First-principles data

* ferroelectric Pca2_1 Hf$_{0.5}$Zr$_{0.5}$O$_{2}$(001) film sandwiched between W(110) electrodes under short-circuit conditions, 8 cation planes thick, ordered alloy, bcc W strained to fit the film, abrupt single-domain model, polarization counted from cubic fluorite, with 1 O added for each outermost cation at its top interface, polarized toward the top interface, planes counted from the interface that the polarization points away from: r2SCAN+rVV10 (remark: not checked against measurements) mean cation Bader charge q$_{Bader}$ in cation plane 7 2.67 e, mean cation Bader charge q$_{Bader}$ in cation plane 8 2.58 e
* bare amorphous InGaZnO4, surface Zn atom (bonded to 3 O, and to O of the adsorbate; 2.7 Å below the adsorbate-free surface's top heavy atom) beside intact adsorbed H2O2, coverage 0.86 per nm²: r2SCAN on r2SCAN+rVV10 geometries (remark: one small patch, and a learned potential made the glass; at best metastable, as a reacted form is lower) ground-state Bader charge of Zn 1.33 e, Bader charge of Zn with the core hole (hole charge included) 1.92 e
* [TiF$_{2}$(OH)$_{3}$(H$_{2}$O)]− in water, singlet state, distorted octahedral geometry: ωB97M-V/SMD//B3LYP-D4 with no outer waters minimum titanium–fluorine Wiberg bond index 0.58, highest titanium–fluorine Wiberg bond order 0.61, smallest WBI between Ti and coordinated OH⁻ 0.78, maximum Ti–OH Wiberg bond index 0.90, Wiberg bond index between titanium and the aqua ligand 0.15
* aqueous conversion of [Ge(C6H4O2)2(H2O)2] (octahedral, singlet, ligand bound by 4 phenolic O) to [Ge(C6H4O2)(C6H5O2)(OH)(H2O)2] (octahedral, singlet, ligand bound by 3 phenolic O, protonated at phenolic O), balanced by liquid water; ligand, in any protonation state: catecholate: ωB97M-V/SMD//B3LYP-D4 with no outer waters (remark: not checked against measurements) standard free energy change ΔG° at 25 °C 16.6 kJ/mol